DFT (PBEsol) predicts that ordered Ga0.5Al0.5P (No. 160) (6 GPa) has a wavenumber of the lowest-lying optical phonon at the Brillouin zone centre (negative if imaginary) of 77.32 cm^-1. DFT (PBE) gives AlCu (P-6m2) a wavenumber of the lowest-lying optical phonon at the Brillouin zone centre (negative if imaginary) of 170.8 cm^-1. Vashishta (force field) predicts that O2Si (No. 180) (uniaxially strained by +0.5% along [0001]) has a wavenumber of the lowest-lying optical phonon at the Brillouin zone centre (negative if imaginary) of -100.1 cm^-1. PBE+D3(BJ) predicts that ordered In0.5Ga0.5S (No. 186) has a wavenumber of the lowest-lying optical phonon at the Brillouin zone centre (negative if imaginary) of 21.13 cm^-1. CHGNet 0.3.0 (machine-learned potential) gives BaC2 (No. 139) (with the lattice vectors of SrC2) a wavenumber of the lowest-lying optical phonon at the Brillouin zone centre (negative if imaginary) of 201.4 cm^-1. DFT (PBEsol) gives AlBP2 (P3m1) a wavenumber of the lowest-lying optical phonon at the Brillouin zone centre (negative if imaginary) of 59.98 cm^-1. PET-OMAD-S+D3(BJ) (machine-learned potential) gives a sheet of InS (on the lattice of InSe) a wavenumber of the lowest-lying optical phonon at the Brillouin zone centre (negative if imaginary) of 41.99 cm^-1. DFT (PBEsol) gives Nb2TiRe (P2/m) (-2.4% biaxial strain in the (001) plane) a wavenumber of the lowest-lying optical phonon at the Brillouin zone centre (negative if imaginary) of 151.5 cm^-1. EAM (force field) gives PtNiCo2 (C2/m) a wavenumber of the lowest-lying optical phonon at the Brillouin zone centre (negative if imaginary) of 105.0 cm^-1. PET-OMat-S+D3(BJ) (machine-learned potential) predicts that AsLaO4 (No. 141) (4 GPa) has a wavenumber of the lowest-lying optical phonon at the Brillouin zone centre (negative if imaginary) of 38.55 cm^-1. SevenNet-l3i5 (machine-learned potential) predicts that Ba2InNbO6 (No. 123) (+1% biaxial strain parallel to (001)) has a wavenumber of the lowest-lying optical phonon at the Brillouin zone centre (negative if imaginary) of -252.0 cm^-1. EAM (force field) predicts that L10 AlTi (uniaxially strained by -2% along [100]) has a wavenumber of the lowest-lying optical phonon at the Brillouin zone centre (negative if imaginary) of 271.4 cm^-1. PBE+D4 predicts that ordered GaTe0.5Se0.5 (No. 160) has a wavenumber of the lowest-lying optical phonon at the Brillouin zone centre (negative if imaginary) of 49.75 cm^-1. DFT (PBE) gives a 2D form of PtS4Se2Sn2 a wavenumber of the lowest-lying optical phonon at the Brillouin zone centre (negative if imaginary) of 53.91 cm^-1. vdW-DF-cx predicts that CdSn2SSe2 (P3m1) has a wavenumber of the lowest-lying optical phonon at the Brillouin zone centre (negative if imaginary) of 61.71 cm^-1. MACE-MPA-0+D3(BJ) (machine-learned potential) predicts that Ga2AlP3 (P3m1) has a wavenumber of the lowest-lying optical phonon at the Brillouin zone centre (negative if imaginary) of 48.01 cm^-1. PET-OMat-S+D3(BJ) (machine-learned potential) gives Br8PTa (No. 10) a wavenumber of the lowest-lying optical phonon at the Brillouin zone centre (negative if imaginary) of -91.56 cm^-1. PET-OMat-S+D3(BJ) (machine-learned potential) predicts that Se (No. 152) (uniaxially strained by +2% along [0001]) has a wavenumber of the lowest-lying optical phonon at the Brillouin zone centre (negative if imaginary) of 112.3 cm^-1. PET-MAD-S 1.6 (machine-learned potential) predicts that InScSn (No. 216) has a wavenumber of the lowest-lying optical phonon at the Brillouin zone centre (negative if imaginary) of 99.29 cm^-1. PET-OMAD-S (machine-learned potential) predicts that AuSb4 (C2/c) has a wavenumber of the lowest-lying optical phonon at the Brillouin zone centre (negative if imaginary) of 24.90 cm^-1. PET-OMAD-S (machine-learned potential) predicts that VMoN2 (P-6m2) (on the lattice of TiMoN2) has a wavenumber of the lowest-lying optical phonon at the Brillouin zone centre (negative if imaginary) of 215.6 cm^-1. PBE+D3(BJ) predicts that Te-I (-1% biaxial strain parallel to (10-10)) has a wavenumber of the lowest-lying optical phonon at the Brillouin zone centre (negative if imaginary) of 81.16 cm^-1. DFT (PBEsol) gives Hg3STe2 (P3m1) (+1.5% uniaxial strain along [0001]) a wavenumber of the lowest-lying optical phonon at the Brillouin zone centre (negative if imaginary) of 19.41 cm^-1. PET-OMat-S (machine-learned potential) predicts that Fe6PtPd (P4/mmm) has a wavenumber of the lowest-lying optical phonon at the Brillouin zone centre (negative if imaginary) of 87.95 cm^-1. PET-OMat-S+D3(BJ) (machine-learned potential) predicts that ordered Rb0.5K0.5LaS2 (No. 12) has a wavenumber of the lowest-lying optical phonon at the Brillouin zone centre (negative if imaginary) of 71.27 cm^-1. PET-OMAD-S (machine-learned potential) predicts that InP ([110], [001] shear strain component = +3.6%) has a wavenumber of the lowest-lying optical phonon at the Brillouin zone centre (negative if imaginary) of 292.0 cm^-1. SevenNet-l3i5 (machine-learned potential) gives VTa2Si6 (Fmmm) a wavenumber of the lowest-lying optical phonon at the Brillouin zone centre (negative if imaginary) of 68.57 cm^-1. DFT-LDA predicts that 1T-NiTe2 (-0.75% biaxial strain parallel to (10-10)) has a wavenumber of the lowest-lying optical phonon at the Brillouin zone centre (negative if imaginary) of 87.40 cm^-1. DFT (PBE) gives O5Ta2 (No. 65) a wavenumber of the lowest-lying optical phonon at the Brillouin zone centre (negative if imaginary) of -28.09 cm^-1. DFT (PBE) gives ordered Ta0.5Nb0.5C (No. 166) a wavenumber of the lowest-lying optical phonon at the Brillouin zone centre (negative if imaginary) of 94.34 cm^-1. DFT (PBE) gives FeNNa (No. 186) (+1% (10-10) biaxial strain, out-of-plane dimension fixed) a wavenumber of the lowest-lying optical phonon at the Brillouin zone centre (negative if imaginary) of 48.68 cm^-1. DFT (PBE) gives MoSi2-type CuHf2 (No. 139) (remark: doubtful: differences from other cells or methods may come from unequal k-meshes, smearings or other settings) a wavenumber of the lowest-lying optical phonon at the Brillouin zone centre (negative if imaginary) of 123.0 cm^-1.